First-principles data

1. chalcopyrite magnesium germanium phosphide, holes: r2SCAN + SOC peak τ-scaled power factor σS²/τ at room temperature under the constraint abs(S) ≥ 100 μV K⁻¹ 11 ×10¹⁰ W/(m K² s)